First-principles data

GGA-PBEsol predicts that monoclinic HfCoIr2Si4 [Pm] (-1.5% biaxial strain in the (001) plane) has a first-shell Co bond distance (max.) of 2.352 Å and a relative change in the (001) interplanar spacing of 1.590 %. GGA-PBE predicts that hexagonal SbNbC2 [P63mc] has a ρ of 4.949 g/cm³, a mean nearest-neighbor separation of 2.106 Å, an a-axis lattice constant of 3.397 Å and a mean bond length between the Nb site and its 4 nearest neighbours of 2.054 Å. GGA-PBEsol gives tetragonal CsAg2In2As3 [P-4m2] (+1.5% biaxial strain in the (001) plane) a lowest optical phonon frequency at Γ (imaginary shown as negative) of -87.79 cm^-1. r²SCAN+D3(BJ) gives rhombohedral Sb2Te3 [R-3m] an a-axis lattice constant of 4.282 Å, a c lattice constant of 30.86 Å, a ρ of 6.365 g/cm³ and a mean nearest-neighbor separation of 3.032 Å. In experiments on it, a = 4.25 Å (hexagonal cell) and the density is 6.44 g/cm³ (298 K). HSE predicts that hexagonal CdS [P63mc] (+0.5% biaxial strain in the (10-10) plane) has a calculated Eg^dir of 2.069 eV. When unstrained CdS (sphalerite, F-43m) is measured, the band gap is 2.42 eV (298 K). PET-OMAD-S (machine-learned potential) predicts that monoclinic Ta4WC5 [C2/m] (remark: without LO-TO splitting) has a maximum zone-center phonon frequency (no LO-TO splitting) of 689 cm^-1. GGA-PBE predicts that Sc2InAlN4 [C2/m] (+2.4% uniaxial strain along [100], other dimensions held) has a mean nearest-neighbor separation of 2.190 Å, a shortest center-to-vertex distance in the In coordination polyhedron of 2.275 Å and a first-shell In bond distance (max.) of 2.329 Å. GGA-PBEsol gives monoclinic Ni7AuIn4 [P2/m] (+4.5% shear strain between [100] and [010]) a N(E) within ~0.4 eV of EF of 0.700 states/eV per atom, an E(ε) − E(0) of 3.347 meV atom⁻¹ and a shear stress τ of 1.620 GPa. GGA-PBE gives cubic ZrAl2 [Fd-3m] (remark: doubtful: differences from other cells or methods may come from unequal k-meshes, smearings or other settings) a lowest optical phonon frequency at Γ (imaginary shown as negative) of 152.2 cm^-1. GGA-PBE gives tetragonal WO3 [P-421m] a calculated E_gap of 1.09 eV. Experimentally, WO3 (P21/c) has a band gap of 2.7 eV (n-type). GFN1-xTB (tight binding) predicts that CuPt-ordered InGaP2 (at 1 GPa) has an average volume per atom of 23.8 Å^3/atom. GFN1-xTB (tight binding) predicts that WMoS2Se2 [P-6m2] (+1% biaxial strain in the (0001) plane) (remark: doubtful: it relaxed to a cell whose proportions differ from the given one's by over 8%) has an E(ε) − E(0) of 2.159 meV atom⁻¹ and a mean biaxial stress (tension positive) of 1.869 GPa.